Simulation summary

Compound & Space group & Case & Functional & Remark & Formation enthalpy [eV] \\
\hline
Rb2Li4SbBi & Pmm2, No. 25 & Rb_i^0 defect, 32-atom simulation cell, with respect to the elemental phases & WC & doubtful: it includes the strain energy of another functional's geometry & 1.20 \\
InLa3O3 & C2/m, No. 12 & V_O^0 defect (site 2 of 3), 28-atom simulation cell, with respect to the elemental phases & SevenNet-0 (machine-learned potential) & - & 5.98 \\
UCs2O2Cl4 & C2/m, No. 12 & V_U^0 defect, 36-atom simulation cell, with respect to the elemental phases & N12 & doubtful: it includes the strain energy of another functional's geometry & 14.40 \\
TaCa3O6 & R-3, No. 148 & V_Ta^0 defect (site 2 of 2), 40-atom simulation cell, with respect to the elemental phases & DFT-PBEsol & - & 10.92 \\
Ni4PtCoFe6 & Cm, No. 8 & V_Fe^0 defect (site 3 of 6), 36-atom simulation cell, with respect to the elemental phases & MACE-MPA-0 (machine-learned potential) & - & 1.61 \\
double perovskite IrLuBa2O6 & - & V_Ba^0 defect, 30-atom simulation cell, with respect to the elemental phases & r2SCAN+rVV10 & doubtful: it includes the strain energy of another functional's geometry & 7.42 \\
Rh2MnMg & P4/mmm, No. 123 & Mn_Rh^0 defect, 32-atom simulation cell, with respect to the elemental phases & PET-OMat-S (machine-learned potential) & - & 1.16 \\
Sn2PtS6 & - & neutral Sn vacancy in a sheet, 27-atom cell, from the pure elements & GAM & doubtful: it includes the strain energy of another functional's geometry & 3.85 \\
SnLi2GeS4 & Cm, No. 8 & V_Ge^0 defect, 32-atom simulation cell, with respect to the elemental phases & DFT-HSE06 & - & 3.22 \\
Hf3Zr3PdSb2 & P31m & neutral Hf-on-Zr antisite, 27-atom cell, from the pure elements & DFT-PBEsol & - & 0.30 \\
TiRu4Al3 & I4/mmm & neutral Ti vacancy, 32-atom cell, from the pure elements & rev-vdW-DF2 & doubtful: it includes the strain energy of another functional's geometry & 5.02 \\
NiAgCu2 & P4/mmm & neutral Ni-on-Cu antisite, 32-atom cell, from the pure elements & DFT-HSE06 & doubtful: it includes the strain energy of another functional's geometry & 0.54 \\
SrTi2Nb2O6 & P4/mmm & neutral Nb vacancy, 33-atom cell, from the pure elements & vdW-DF2 & doubtful: it includes the strain energy of another functional's geometry & 0.70 \\
MoWSe4 & R3m, No. 160 & Se_Mo^0 defect, 24-atom simulation cell, with respect to the elemental phases & rVV10 & - & 4.81 \\
NbRuRhPt & Pmmm & neutral Ru vacancy, 32-atom cell, from the pure elements & r2SCAN+SOC & doubtful: it includes the strain energy of another functional's geometry & 1.85 \\
In7GaP8 & Fmm2 & neutral P-on-In antisite (site 2 of 3), 32-atom cell, from the pure elements & AM05 & doubtful: it includes the strain energy of another functional's geometry & 2.25 \\
Zn3Cu2Ag & P4/mmm, No. 123 & V_Cu^0 defect, 24-atom simulation cell, with respect to the elemental phases & DFT-HSE06 & doubtful: it includes the strain energy of another functional's geometry & 0.66 \\
VIn2MgO6 & R3, No. 146 & v_In^0 defect (site 2 of 2), 40-atom simulation cell, with respect to the elemental phases & DFT-r2SCAN & doubtful: the reference from which the result counts may be unsound & 2.30 \\
C14 WBe2 & P63/mmc, No. 194 & V_Be^0 defect (site 1 of 2), supercell size: 36 atoms, chemical potential limit: W-rich & DFT-r2SCAN & - & 2.56 \\
Ga2Mg2S5 & P-3m1, No. 164 & S_Ga^0 defect, 36-atom simulation cell, with respect to the elemental phases & DFT (LDA) & doubtful: it includes the strain energy of another functional's geometry & 3.25 \\
In3CoY8 & P63mc, No. 186 & Co_In^0 defect, 24-atom simulation cell, with respect to the elemental phases & DFT (LDA) & doubtful: it includes the strain energy of another functional's geometry & 2.28 \\
ZrCa6Se8 & Fm-3m, No. 225 & V_Se^0 defect (6-fold site), 30-atom simulation cell, with respect to the elemental phases & r2SCAN+D3(BJ) & doubtful: it includes the strain energy of another functional's geometry & 5.22 \\
Y3Sb & P1, No. 1 & V_Y^0 defect (14-fold site), supercell size: 32 atoms, chemical potential limit: Y-rich & DFT-r2SCAN & - & 2.25 \\
SnPd4Ba2Sb3 & P-4m2, No. 115 & V_Sb^0 defect (4-fold site), 30-atom simulation cell, with respect to the elemental phases & DFT-r2SCAN & - & 1.89 \\
AuPtTi6 & Pm-3, No. 200 & Ti_Au^0 defect, 32-atom simulation cell, with respect to the elemental phases & r2SCAN+rVV10 & doubtful: it includes the strain energy of another functional's geometry & 2.35 \\
Mo6Ti2CN3 & C2, No. 5 & V_N^0 defect (next to 6 Mo), 36-atom simulation cell, with respect to the elemental phases & PET-OMat-S (machine-learned potential) & - & 1.37 \\
Pt4S3Te5 & P3m1 & neutral S vacancy (site 1 of 3), 36-atom cell, from the pure elements & r2SCAN+D3(BJ) & - & 1.74 \\
Sr2MnS2F2 & P-4m2 & neutral Mn-on-Sr antisite, 28-atom cell, from the pure elements & MS1 & doubtful: it includes the strain energy of another functional's geometry & 4.13 \\
NiYP & P63/mmc, No. 194 & C_i^0 defect, 36-atom simulation cell, with respect to the elemental phases & DFT-PBEsol & - & 1.84 \\
Mo2SiGe3 & Cm & neutral Mo vacancy (next to 8 Ge and 2 Si), 36-atom cell, from the pure elements & DFT-HSE06 & doubtful: it includes the strain energy of another functional's geometry & 3.09 \\
Pt8Te & I4/mmm & neutral Pt vacancy (next to 10 Pt and 2 Te), 27-atom cell, Pt-rich & TM & doubtful: it includes the strain energy of another functional's geometry & 0.77 \\
6H-ZnS & - & V_Zn^0 defect (site 1 of 3), supercell size: 36 atoms, chemical potential limit: Zn-rich & DFT-PBEsol & doubtful & 4.10 \\